DFT results

r²SCAN+rVV10 run on RhNi₂Al₃ (P4/mmm), (1 1 0) surface plane, slab thickness = 12.3 Å finished: calculated bandgap = 0.00 eV
DFT-PBEsol run on Ir₂CoNi, (100) slab, roughly 7 Å in thickness, outermost Co sites occupied by Fe finished: calculated bandgap = 0.00 eV